Computed values

Ag$_3$Mn$_3$VS$_8$ (R$\bar{3}$m) by HSE -> largest local spin magnetic moment μ$_{spin}$ 3.948 Bohr magnetons
OsTlBr6 (R-3m) by SCAN+rVV10 -> largest local spin magnetic moment μ$_{spin}$ 1.935 Bohr magnetons
CrAuSe$_4$ (P2/m), uud state by LDA -> largest local spin magnetic moment μ$_{spin}$ 2.504 Bohr magnetons, energy relative to the ferromagnetically initialized state -41.03 meV per Cr atom
Ti$_4$CrN$_5$ (I4/mmm) by HSE -> largest local spin magnetic moment μ$_{spin}$ 2.630 Bohr magnetons
NaMnVF$_6$ (P312) by EV93 -> largest local spin magnetic moment μ$_{spin}$ 4.589 Bohr magnetons
Ba$_2$CrNbO$_6$ (Fm$\bar{3}$m), +1.6% uniaxial deformation along [111], cell otherwise fixed by GGA-PBEsol (remark: not the ground state) -> largest local spin magnetic moment μ$_{spin}$ 2.643 Bohr magnetons, E$_{MAE}$ (easy axis > 0) -0.002 meV atom⁻¹, volumetric magnetocrystalline anisotropy K$_{mc}$ (positive for easy axis, negative for easy plane) -0.030 MJ/m³, μ$_{orb}$ of the most magnetic element -0.037 Bohr magnetons, E$_{strain}$ 2.810 meV atom⁻¹, uniaxial stress (tension positive) 4.829 GPa
Na2IrF6 (P-31m), at 2.5 GPa by HISS -> largest local spin magnetic moment μ$_{spin}$ 0.653 Bohr magnetons
C$_7$H$_7$Cl$_2$CuN$_7$ (P$\bar{1}$), pressure: 1.5 GPa by LDA -> largest local spin magnetic moment μ$_{spin}$ 0.484 Bohr magnetons